Computed values

According to GGA-PBEsol, MoRu5Si4 (space group P4/mmm) has a bulk modulus of 284 GPa.